First-principles data

At the PBEsol on HSE06 geometries level, a vacancy of Ga next to a vacancy of N in wurtzite GaN (P63mc) (charge +2, spin 1, about Cs symmetry, nucleus: Ga with 4 N at 1.93 to 1.95 Å, 1.93 Å from the atom with the most spin, mean of 2 alike) shows a ⁶⁹Ga quadrupole coupling constant of 11.1 MHz and an atomic spin population (Voronoi partitioning) of -0.003 electrons.
According to r²SCAN on HSE06 geometries, As incorporated on the O sublattice in beta-gallium(III) oxide (charge +2, spin 1/2, on the O site with 3 Ga at a mean 1.91 Å, about C1 symmetry, nucleus: Ga with 5 O at 1.91 to 2.07 Å and 1 As at 2.48 Å, 2.48 Å from the atom with the most spin) (remark: this charge is never the stable one) has a ⁶⁹Ga quadrupole coupling constant of -11.3 MHz and an atomic spin population (Voronoi partitioning) of 0.063 electrons.